Computed values

With HISS, we obtain for Mn_{B} in c-BN (net spin 2 μB at charge +2 and 1 μB at charge +1) a ΔQ in the one-dimensional configuration coordinate diagram (+2/+1) of 0.40 amu^½ Å and a max. atomic displacement, +2/+1 of 0.03 angstrom. With HISS, we obtain for the C_{i}–Au_{Si} center in Si (net spin 2 μB at charge +1 and 1 μB at charge 0) (remark: the same atoms are lower as another defect; the spin is unsure) a ΔQ in the one-dimensional configuration coordinate diagram (+1/0) of 2.13 amu^½ Å and a max. atomic displacement, +1/0 of 0.15 angstrom. Calculations on Sn_{Zn} in ZnO (net spin 0 μB at charge +2 and 1 μB at charge +1) with HISS yield a ΔQ in the one-dimensional configuration coordinate diagram (+2/+1) of 1.26 amu^½ Å and a max. atomic displacement, +2/+1 of 0.12 angstrom. With HISS, we obtain for the v_{O}–C_{O} center in baddeleyite-type HfO2 (on the O site with 4 Hf neighbours at a mean 2.20 Å and the O site with 3 Hf neighbours at a mean 2.08 Å, net spin 0 μB at charge +2 and 1 μB at charge +1, in a metastable form at charge +1) (remark: it has rearranged away from the named sites; one charge is never the lowest (negative U)) a ΔQ in the one-dimensional configuration coordinate diagram (+2/+1) of 5.26 amu^½ Å and a max. atomic displacement, +2/+1 of 0.72 angstrom. With HISS, we obtain for K_{Ga} in beta-Ga2O3 (on the Ga site with 6 O neighbours at a mean 2.00 Å, net spin 0 μB at charge 0 and 1 μB at charge -1) (remark: one charge is never the lowest (negative U)) a ΔQ in the one-dimensional configuration coordinate diagram (0/-1) of 5.47 amu^½ Å and a max. atomic displacement, 0/-1 of 0.67 angstrom. With HSE06, we obtain for an As vacancy near the interface of pseudomorphic Al0.25Ga0.75As on GaAs(001) (0.7 Å into the GaAs from interface 1, at a site bonded to 4 Ga) (remark: one site in one model; this method missed its lab check; includes rebonding) a ΔQ = (Σ mi ΔR_i²)^½ between charge states +1 and -1 of 14.3 amu^½ Å. Calculations on the v_{Ga}–Zn_{Ga} center in GaAs (net spin 2 μB at charge 0 and 1 μB at charge -1) with HISS (remark: the same atoms are lower as another defect; it has rearranged away from the named sites) yield a ΔQ in the one-dimensional configuration coordinate diagram (0/-1) of 14.28 amu^½ Å and a max. atomic displacement, 0/-1 of 1.40 angstrom. Calculations on the v_{N}–B_{Ga} center in GaN (net spin 0 μB at charge +3 and 1 μB at charge +2) with r²SCAN (remark: one charge is never the lowest (negative U)) yield a ΔQ in the one-dimensional configuration coordinate diagram (+3/+2) of 4.17 amu^½ Å and a max. atomic displacement, +3/+2 of 0.28 angstrom. With HSE06, we obtain for interstitial H near the SiO2/GaN(1-100) interface (4.6 Å into the amorphous SiO2 from interface 1, bonded to 1 O at charge +1, bonded to 1 Si at charge -1) (remark: one site in one model; one charge is only metastable; its depth differs with its charge; this method missed its lab check; includes rebonding) a ΔQ = (Σ mi ΔR_i²)^½ between charge states +1 and 0 of 4.4 amu^½ Å. Calculations on an O vacancy near the interface of amorphous Y2O3 on amorphous SiO2 (5.6 Å into the amorphous SiO2 from interface 1, at a site bonded to 2 Si) with HSE06 (remark: one site in one model; a metastable level; includes a wider rearrangement of the stack; an unsure charge correction; this method missed its lab check; includes rebonding) yield a ΔQ = (Σ mi ΔR_i²)^½ between charge states +2 and +1 of 13.1 amu^½ Å. With HSE06, we obtain for interstitial O near the monoclinic HfO2(001)/amorphous SiO2 interface (6.3 Å into the monoclinic HfO2 from interface 1, bonded to 3 Hf + 1 O at charge +2, bonded to 3 Hf at charge -2) (remark: one site in one model; a metastable level; this method missed its lab check; includes rebonding) a ΔQ = (Σ mi ΔR_i²)^½ between charge states 0 and -1 of 12.7 amu^½ Å. With DD-r²SCAN, we obtain for F_{i} in low quartz (SiO2) (net spin 0 μB at charge +1 and 1 μB at charge 0, in a metastable form at charge +1) (remark: the same atoms are lower as another defect) a ΔQ in the one-dimensional configuration coordinate diagram (+1/0) of 7.17 amu^½ Å and a max. atomic displacement, +1/0 of 0.89 angstrom.